Calculations on Ir(Me-amd)(CO)2 adsorbed on Ir(111) precovered with 5.6 NH per nm² (1.61 nm² cell, Me-amd: N,N'-dimethylacetamidinate) with rev-vdW-DF2 (remark: the layer has a lower arrangement that the search missed; the search may have missed a lower arrangement of the layer) yield an Ir–C bond length in the adsorbate of 1.86 Å and a C–O bond length in the adsorbate of 1.16 Å.